{"compound": "Li2HfBr6", "space_group": "No. 162", "method": "r2SCAN+rVV10", "D_calc [g/cm³]": 4.68, "energy above the lowest-energy combination of other phases [meV per atom]": -30, "E_coh per atom [eV/atom]": 3.76}
{"compound": "MnSnO4", "space_group": "I41md", "method": "r2SCAN+U", "D_calc [g/cm³]": 6.15}
{"compound": "Pr4Ni3O10", "space_group": "I4/mmm", "method": "r²SCAN", "D_calc [g/cm³]": 7.44, "energy above the lowest-energy combination of other phases [meV per atom]": 12, "Fermi-level density of states [per eV per atom]": 0.09}
{"compound": "IrPSe", "space_group": "No. 29", "method": "GGA-PBE", "D_calc [g/cm³]": 9.96, "energy above the lowest-energy combination of other phases [meV per atom]": -113, "E_coh per atom [eV/atom]": 5.13, "measured": "IrPSe (pyrite-type derivative): density 10.3 g/cm³ (298 K, ordered, X-ray density)"}
{"compound": "Ba2SrIrO6", "space_group": "No. 225", "method": "r²SCAN", "D_calc [g/cm³]": 6.87, "E_coh per atom [eV/atom]": 5.31}
{"compound": "ordered Ba0.5Sr0.5HfO3", "space_group": "No. 44", "method": "r²SCAN", "D_calc [g/cm³]": 7.95, "E_coh per atom [eV/atom]": 7.00}
{"compound": "lanthanum trialuminide", "space_group": "No. 221", "system": "NSP calculation", "method": "GGA-PBE", "D_calc [g/cm³]": 4.14, "E_coh per atom [eV/atom]": 3.93, "Fermi-level density of states [per eV per atom]": 0.45, "measured": "LaAl3 (P63/mmc): density 4.12 g/cm³ (X-ray density)"}
{"compound": "aluminum antimonate", "space_group": "No. 13", "method": "r²SCAN", "D_calc [g/cm³]": 5.89, "energy above the lowest-energy combination of other phases [meV per atom]": 11, "E_coh per atom [eV/atom]": 5.22}
{"compound": "CsFeVO4", "space_group": "No. 5", "method": "r2SCAN+U", "D_calc [g/cm³]": 3.59, "energy above the lowest-energy combination of other phases [meV per atom]": 12}
{"compound": "barium metaniobate", "space_group": "No. 38", "method": "r²SCAN", "D_calc [g/cm³]": 5.38, "energy above the lowest-energy combination of other phases [meV per atom]": 63, "E_coh per atom [eV/atom]": 6.59, "measured": "BaNb2O6 (phase not stated): density 5.44 g/cm³"}
{"compound": "CaPt2B", "space_group": "No. 180", "method": "r²SCAN", "D_calc [g/cm³]": 11.26, "energy above the lowest-energy combination of other phases [meV per atom]": -9, "E_coh per atom [eV/atom]": 5.78, "Fermi-level density of states [per eV per atom]": 0.41}
{"compound": "cubic cesium strontium chloride", "method": "GGA-PBE", "D_calc [g/cm³]": 2.90, "E_coh per atom [eV/atom]": 3.67}
{"compound": "C2HNBr3", "space_group": "No. 2", "method": "r2SCAN+D4", "D_calc [g/cm³]": 3.20, "energy above the lowest-energy combination of other phases [meV per atom]": 218}
{"compound": "Li2MnN2", "space_group": "No. 115", "method": "r²SCAN", "D_calc [g/cm³]": 3.54, "energy above the lowest-energy combination of other phases [meV per atom]": 248, "E_coh per atom [eV/atom]": 3.58, "Fermi-level density of states [per eV per atom]": 0.46}
{"compound": "CaV2O5", "space_group": "Pmmn", "method": "r2SCAN+rVV10", "D_calc [g/cm³]": 3.78, "energy above the lowest-energy combination of other phases [meV per atom]": -2, "E_coh per atom [eV/atom]": 6.24}
{"compound": "titanium dioxide", "space_group": "No. 60", "method": "r²SCAN", "D_calc [g/cm³]": 4.29, "energy above the lowest-energy combination of other phases [meV per atom]": 16, "E_coh per atom [eV/atom]": 6.77, "measured": "TiO2 (rutile, P42/mnm): density 4.24 g/cm³ (specific gravity of mineral), cohesive energy 6.63 eV per atom"}